Computed values

HSE06 hybrid DFT gives CaC2-type BaC2 a calculated least direct gap of 3.42 eV.